DFT results

Formula  Case  Method  Remark  Result
[NbO(C6H4O2)(OH)2(H2O)]⁻(aq)  distorted octahedral, singlet, ligand bound by 2 phenolic O; ligand, in any protonation state: catecholate  B3LYP-D4/C-PCM with no outer waters  -  bond length from Nb to the ligand's phenolic O 2.071 Å; bond distance between niobium and the oxo oxygen 1.753 Å; Nb–OH distance 1.974 Å; distance between niobium and the coordinated water oxygen 2.535 Å
gas-phase reaction Cu(iPr-amd)2 → Cu(iPr-amd) + iPr-amd  iPr-amd: N,N'-diisopropylacetamidinato  PBE0-D3(BJ)  not checked against measurements  enthalpy of bond dissociation at 298 K 275.6 kJ mol⁻¹; reaction entropy at a temperature of 298 K and a pressure of 1 bar 218 J/(mol K)
methylated amorphous SiO2 (a model of SiOCH), with 2.8 Si-CH3 and 1.4 OH per nm²  reaction O-H* + SiH2(NEt2)2 → O-SiH2(NEt2)* + HNEt2 (SiH2(NEt2)2 = bis(diethylamino)silane), 1.45 nm² cell  r2SCAN+rVV10  one patch of a glass that a learned potential made; the slab may have a lower form  dTS(H–N) of the bond formed in the reaction 1.07 Å; dTS(Si–O) of the bond formed in the reaction 2.54 Å; dTS(O–H) of the bond cleaved in the reaction 1.55 Å; dTS(Si–N) of the bond cleaved in the reaction 1.87 Å; TS imaginary frequency (lower bound) 83 cm^-1; ΔZPE‡ relative to the separated reactants 0.10 eV
the aqueous equilibrium [In(H2PO4)(H2O)5]²⁺ ⇌ [In(HPO4)(H2O)5]⁺ + H⁺  ligand, in any protonation state: phosphate  ωB97M-V/SMD//B3LYP-D4 with 12 explicit outer waters  this method missed its lab check; the method's mean absolute error on like measurements is 1.6 log units  negative base-10 logarithm of the acid dissociation constant at 25 °C 1.0; ΔG°_rxn(25 °C) 5.9 kJ mol⁻¹
Y–O bond cleavage in YCl2(H2O)-OY(OH)2(H2O) (a cluster model of Y2O3) by H3PO4 in aqueous solution  3 additional explicit waters, etchant concentration 1 mol/L, via initial coordination of the entering group to the metal  PBE0-D3(BJ)/SMD//B3LYP-D4  this method missed its lab check; includes the metal's uptake of water; the metal may hold too few waters; forms with a further bridge, which can be much lower, were left out  Gibbs free energy of the reactant complex relative to the separated reactants at 25 °C -125.1 kJ mol⁻¹; G(TS1) − G(separated reactants) for Y–O formation at 25 °C -115.2 kJ mol⁻¹; relative free energy ΔG of IM1 at 25 °C (bond still intact, new ligand other than water at the metal centre, separated reactants taken as zero) -165.6 kJ mol⁻¹; ΔG(separated reactants → TS2) at 25 °C (H transfer) -128.7 kJ mol⁻¹; relative Gibbs energy ΔG of INT2 (bond uncleaved, incoming non-water group bound to the metal, 25 °C, separated reactants as zero) -130.8 kJ mol⁻¹; Gibbs free energy change from the isolated reactants to transition state 3 (yttrium–oxygen bond scission) at 25 °C -123.8 kJ mol⁻¹
oxygen vacancy (V_O) in amorphous indium gallium zinc oxide with In:Ga:Zn = 1:4:1  174-atom model no. 5, EF = E_CBM, chemical potential from ½O2  HSE06 (relaxed in HSE06)  a learned potential made the glass; not checked against measurements  lowest defect formation energy over all sites, charge state +2 2.66 eV; lowest defect formation energy over all sites, charge state 0 2.02 eV
gaseous NiMe2  name: dimethylnickel  CCSD(T)//ωB97X-D3(BJ)  not checked against measurements; a ground state's spin is unsure; spin-contaminated  first adiabatic ionization energy 7.49 eV
gaseous Si(iPr)Cl2  name: dichloro(isopropyl)silicon  PBE0-D3(BJ)//ωB97X-D3(BJ)  not checked against measurements  VIE 8.20 eV; first adiabatic ionization energy 7.14 eV; vertical EA 1.21 eV; vertical detachment energy of the anion 2.78 eV
Ge-doped polar orthorhombic ZrO2 (Pca2₁) with Ge on 6.25% of cation sites  (111) growth plane, 0% biaxial strain, disorder represented by a single quasi-random Zr30Ge2O64 supercell  DFT-PBEsol  not checked against measurements  cell length a 5.288 Å; unit-cell edge b 5.023 Å; lattice parameter c 5.050 Å
CH2CHC* on the Si-terminated hexagonal MoSi2(10-11) surface  -  r2SCAN+rVV10//rev-vdW-DF2  the same calculation in rev-vdW-DF2 missed its lab check  formation energy (reference species: CH4(g), H2(g)) 3.31 eV
H-capped silicon (100)-(2×1) surface, one H on each atom of the dimers  reaction Mo(cht)(CO)3 → Mo(cht)(CO)2* + CO (Mo(cht)(CO)3 = tricarbonyl(cycloheptatriene)molybdenum), A = 1.18 nm², P = 10 Pa  transition-state theory on optB88-vdW//r2SCAN+rVV10  r2SCAN+rVV10 missed its lab check on sticking probabilities; with estimated vibrations  log₁₀ of the net reaction rate per surface site (s⁻¹) at 150 °C, side reactions ignored -11.0; log₁₀ of the net reaction rate per surface site (s⁻¹) at 250 °C, side reactions ignored -9.1; log₁₀ of the net reaction rate per surface site (s⁻¹) at 350 °C, side reactions ignored -7.7; log₁₀ of the net reaction rate per surface site (s⁻¹) at 450 °C, side reactions ignored -6.7
gadolinium-doped wurtzite Al0.67Sc0.33N (8.33% of cation sites)  stress-free, single Al28Sc16Gd4N48 special quasirandom structure, collective polarization reversal through the hexagonal-BN-like intermediate  DFT (LDA)  -  spontaneous polarisation along c, taken as half the switched charge 100.4 μC/cm2
amorphous HfO2 with 6.7 OH per nm²  reaction O-H* + Hf(NMe2)4 → O-Hf(NMe2)3* + HNMe2 (Hf(NMe2)4 = tetrakis(dimethylamido)hafnium) at a full inhibitor layer of 3-hexyne (bound by hexyne + H* → C6H11*; 2.5 per nm²), 1.19 nm² cell  optB88-vdW//r2SCAN+rVV10  not checked against measurements; a surface atom is drawn up, over an unknown barrier; one patch of a glass that a learned potential made  reaction energy with the products still adsorbed, referenced to the separated reactants -0.49 eV; ΔE, separated reactants → separated products 0.05 eV
Σ21 (4-21)[11-2] symmetric tilt grain boundary in bcc Mo  -  LAK + Landauer transport  the same calculation in r2SCAN missed its lab check  RA product 1.01 fΩ m²; average electron reflection coefficient 54.1 %; Landauer conductance per unit cross-sectional area 0.5343 ×10¹⁵ S/m²
gas-phase formation of MoHF5 and BH2F from MoF6 and BH3 via ligand exchange  -  transition-state theory with Eckart tunneling on PW6B95-D3(BJ)//ωB97X-D3(BJ)  not checked against measurements  log10 of the high-pressure-limit rate constant (cm³ molecule⁻¹ s⁻¹) at 100 °C -15.4; log10 of the high-pressure-limit rate constant (cm³ molecule⁻¹ s⁻¹) at 200 °C -14.7; log10 of the high-pressure-limit rate constant (cm³ molecule⁻¹ s⁻¹) at 300 °C -14.3; log10 of the high-pressure-limit rate constant (cm³ molecule⁻¹ s⁻¹) at 400 °C -13.9
amorphous InGaZnO4 (a-InGaZnO4)  Zn atom (neighbours O at 2.00, 2.09, 2.09 and 2.17 Å; H at 1.71 Å; nearest metal In at 3.01 Å; 1.71 Å from the defect) at an O vacancy holding two H (charge 0; as two H on metals; the missing O was bonded to 2 Ga and 1 Zn; nearest metals Ga at 1.9 Å, Zn at 2.1 Å, Ga at 2.5 Å, Ga at 3.1 Å and Zn at 3.4 Å)  HSE06 ΔSCF on r2SCAN geometries  not checked against measurements; a learned potential made the glass  Zn 2p BE shift vs. mean Zn BE of the defect-free film -0.04 eV